Formula	Space group	Case	Functional	Remark	Result	measured
W2STe3	P3m1	substitutional Sb impurity at the S site, 1 in 4	rev-vdW-DF2	-	cell length a 3.473 Å; length of lattice vector c 13.67 Å; average nearest-neighbor distance at the 3-coordinate dopant site 2.751 Å; per-atom volume change ΔV/V0 1.998 %	-
Ga3AlO6	R3	Sn substituting for Ga (site 1 of 3), 1 in 12	r2SCAN+rVV10	-	energy of substitution 3.46 eV	-
InGaP2	P3m1	-	HSE06@PBE	-	theoretical minimum direct band gap 1.440 eV	Ga0.5In0.5P (alloy, F-43m): band gap 1.98 eV
Ge3Sn3N8	P-6	-	DFT-PBEsol	doubtful	hole eff. mass (directional harmonic avg.) 1.843 m₀	-
antifluorite potassium hexachloroplatinate(IV)	-	(111) slab, 5.8 Å film	HSE06@PBE	-	VBM depth below vacuum 7.85 eV	-
InScYN3	P3m1	neutral Sc vacancy (site 2 of 2), 36-atom cell	DFT-PBEsol	doubtful: the moment doesn't fit the electron count, so bands are partly filled on this k-mesh	total spin moment ms of the cell 2.091 μB; largest atomic spin magnetic moment 0.230 μB	-
Ga2NAs	R3m	-	revPBE+D3(BJ)	-	density of states within about 0.2 eV of the Fermi energy 0.132 states/eV per atom	-
FeScCl6	R3	sheet, 1 layer	LAK	-	EA 6.40 eV	-